Calculated properties

Tl2Ge(BO3)2 [R-3m] by r2SCAN -> formation energy per atom -1.9 eV atom⁻¹
LiScTiO4 [Imma] by HSE06 -> calculated band gap 4.2 eV